* Pb₄P₂IBr [P2/m], on the lattice of Ba4P2IBr: PBEsol+SOC (remark: without LO-TO splitting) highest zone-center phonon 165 cm-1
* Cd₂RaP₂ [P-3m1]: AM05+SOC electron effective mass 0.06 m_e
* magnesium orthovanadate [Cmce]: HSE06 calculated smallest direct gap 4.974 eV [measured: optical gap 3.85 eV (fundamental absorption boundary, optical absorption)]
* CuNi₂Co [R-3m]: r²SCAN+rVV10 (remark: doubtful: it includes the strain energy of another functional's geometry) formation energy 0.0 eV/atom
* Al₃MgBa [I-4m2], +2% uniaxial strain along [100]: optB88-vdW density of states within about 0.2 eV of the Fermi level 0.374 states/eV per atom, energy relative to the unstrained cell 2.178 meV/atom, uniaxial stress, positive in tension 1.337 GPa
* AlW₈B₃ [P422]: PET-OMat-S (machine-learned potential) formation energy -0.1 eV/atom
* AlCuPt₂ [Cmmm]: PET-MAD-S 1.6 (machine-learned potential) (remark: without LO-TO splitting) highest zone-center phonon 271 cm-1
* NiTa₃ [Pm-3n]: PBEsol volume 16 Å³/atom
* AgAu3TeSe [Cm]: r²SCAN+D3(BJ) density 9.881 g/cm³, mean distance to the nearest neighbour 2.563 Å, lattice constant a 8.333 Å, lattice constant b 7.910 Å, lattice constant c 4.640 Å, β of the conventional cell 95.83 °
* RuLiP₂O₆ [R3]: r²SCAN+SOC magnetic moment 0.1 μB/atom
* CaCuF4 [P21/c]: PBEsol magnetic moment 0.2 μB/atom
* CrReB₂ [Amm2]: PET-OMat-S (machine-learned potential) shear modulus (Hill average) 161.1 GPa, Young's modulus (Hill average) 412.1 GPa, Poisson's ratio (Hill average) 0.279, longitudinal speed of sound in a polycrystal 6.732 km/s, transverse speed of sound in a polycrystal 3.728 km/s, elastic Debye temperature 587.9 K
* GaAgSe₂O₈ [C2/m], on the lattice of AgAlSe2O8: WC calculated smallest direct gap 1.573 eV
* SnPb₂Br₆ [R-3m], at 4 GPa: r²SCAN+rVV10 calculated band gap 2.2 eV
* Co2RhNi3Mg6 [Immm], +1% biaxial strain in the (001) plane: r²SCAN volume 14 Å³/atom
* GaLuO₃ [Imma]: PBEsol electron effective mass 0.37 m_e